Calculated properties

| Compound | Symmetry | Method | Result |
|---|---|---|---|
| tetragonal Zr10RhSb5 | No. 97 | r2SCAN | C11 227 GPa; C12 99.4 GPa; C13 68.0 GPa; C33 190 GPa; C44 38.3 GPa; C66 80.3 GPa |
| tetragonal V4Ru3Rh | No. 123 | r2SCAN | C11 393 GPa; C12 121 GPa; C13 218 GPa; C33 306 GPa; C44 93.5 GPa; C66 84.5 GPa |
| monoclinic tripotassium hexachloromolybdate | No. 14 | r2SCAN+U+rVV10 | C46 -1.8 GPa |
| rhombohedral SnSb3 | No. 166 | r2SCAN+rVV10 | C11 88.7 GPa; C12 26.6 GPa; C13 24.0 GPa; C33 30.3 GPa; C44 22.3 GPa; C14 12.0 GPa |
| orthorhombic TlGeS2 | No. 62 | r2SCAN+rVV10 | C11 40.6 GPa; C12 10.9 GPa; C13 13.1 GPa; C22 80.6 GPa; C23 9.2 GPa; C33 36.1 GPa |
| C14H18Cu2N2O14 | P-1 | r2SCAN+rVV10 | C11 78.8 GPa; C12 32.8 GPa; C13 27.3 GPa; C22 32.7 GPa; C23 24.7 GPa; C33 36.0 GPa |
| triclinic IrP2O7 | No. 2 | r2SCAN | C24 1.5 GPa; C25 20.9 GPa; C26 -18.5 GPa; C34 10.2 GPa; C35 -1.2 GPa; C36 -31.0 GPa |
| orthorhombic EuHgGeSe4 | No. 40 | r2SCAN+rVV10 | C44 25.3 GPa; C55 20.0 GPa; C66 12.7 GPa |
| tetragonal Sc2Ni3IrSi4 | No. 115 | r2SCAN | C11 272 GPa; C12 102 GPa; C13 142 GPa; C33 251 GPa; C44 83.5 GPa; C66 93.2 GPa |
| monoclinic thallium(I) metaphosphate | No. 14 | r2SCAN | C44 15.4 GPa; C55 5.9 GPa; C66 10.5 GPa; C15 1.1 GPa; C25 3.5 GPa; C35 3.3 GPa |
| monoclinic Bi3ScSe6 | No. 11 | r2SCAN+rVV10 | C46 5.6 GPa |
| orthorhombic MgPd8Sb2 | No. 71 | r2SCAN | C11 195 GPa; C12 129 GPa; C13 129 GPa; C22 186 GPa; C23 115 GPa; C33 169 GPa |
| Hf6O | P-31m | r2SCAN | C11 237 GPa; C12 90.9 GPa; C13 75.0 GPa; C33 265 GPa; C44 79.9 GPa; C15 11.5 GPa |
| orthorhombic CuSi | No. 71 | r2SCAN | C44 37.3 GPa; C55 53.2 GPa; C66 74.4 GPa |
| Ca5Sb3 | P63/mcm | r2SCAN+rVV10 | C11 102 GPa; C12 25.8 GPa; C13 18.2 GPa; C33 55.6 GPa; C44 23.2 GPa |
| tetragonal La4YN5 | No. 79 | r2SCAN | C11 228 GPa; C12 78.5 GPa; C13 104 GPa; C33 126 GPa; C44 67.9 GPa; C66 67.2 GPa |